{"compound": "amorphous SiO2 with 4.1 OH per nm²", "system": "reaction O-H* + ZnEt2 → O-ZnEt* + C2H6 (ZnEt2 = diethylzinc) at a full inhibitor layer of (dimethylamino)trimethylsilane (bound by SiMe3(NMe2) + H* → SiC3H9* + C2H7N; 2.8 per nm²), 1.45 nm² cell", "method": "r2SCAN+rVV10", "remark": "one patch of a glass that a learned potential made; the slab has a lower form", "d(H–C) of the reacting pair at the TS [Å]": 1.45, "d(Zn–O) of the reacting pair at the TS [Å]": 2.12, "d(O–H) of the reacting pair at the TS [Å]": 1.21, "d(Zn–C) of the reacting pair at the TS [Å]": 2.15}